Calculated properties

At the LDA (charged gate) level, Br|Ge1Si4|H at −0.8% strain with 12×10¹² electrons per cm² shows a Stark-effect gap shift ΔE$_g$ of 148 meV and a t$_{CET}$ of 1.51 nm.
According to LDA (charged gate), H|Ge2Si2|CN with 14.5×10¹² holes per cm² has a Stark-effect gap shift ΔE$_g$ of 101 meV.